DFT results

With PBE, we obtain for Sn replacing As in KCu₄As₂ (space group R3̄m) (site fraction 1/8) a lattice constant a of 4.150 Å, a lattice constant c of 26.61 Å, a mean distance from the doped site to its 7 nearest neighbours of 2.742 Å and a change in volume per atom of 2.274 %. Calculations on TiSiCO₆ (space group P2) with PBE (remark: doubtful) yield a hole mass (harmonic mean over directions) of 2.032 m_e. With EAM (force field), we obtain for ZrTiTa₁₂ (space group R3̄) a shear modulus (Hill average) of 63.30 GPa, a Young's modulus (Hill average) of 169.7 GPa, an elastic constant C11 of 271.9 GPa, an elastic constant C12 of 135.0 GPa, an elastic constant C13 of 123.8 GPa and an elastic constant C33 of 287.4 GPa. With PBE, we obtain for the (001) surface of MnP-type MoAs (space group Pnma) (9.7 Å film) a mean distance to the nearest neighbour of 2.499 Å, a distance between the film's outermost nuclei of 8.074 Å and a shortest distance between two atoms of 2.428 Å. With PBEsol, we obtain for Sr replacing Th in ThCu₂Si₂ (space group I4/mmm) (site fraction 1/5) a substitution energy of 0.9 eV. Calculations on the (11-20) surface of ScCu2GaO4 (space group P-3m1) (4.6 Å film) with r²SCAN+D3(BJ) yield a computed smallest direct gap of 1.157 eV. With BLYP, we obtain for Au replacing Cd (next to 1 S and 3 Se) in Cd₂Zn₂S₃Se (space group P3m1) (site fraction 1/8) (remark: doubtful: the moment doesn't fit the electron count, so bands are partly filled on this k-mesh) a net spin moment of the cell of 0.563 μB and a largest spin moment on one atom of 0.107 μB. Calculations on neutral Sc on the Hg site (site 1 of 2) in ZrScHg₆ (space group P6̄m2) (relative to the pure elements, supercell of 24 atoms) with r2SCAN yield a defect formation energy of -0.5 eV.